DFT results

Al6P5As (P3m1, No. 156) by GFN1-xTB (tight binding) → elastic constant C44 29.16 GPa, Poisson's ratio (Hill average) 0.280, Vickers hardness (empirical estimate) 5.363 GPa, longitudinal speed of sound in a polycrystal 6.785 km/s, transverse speed of sound in a polycrystal 3.751 km/s, elastic Debye temperature 447.7 K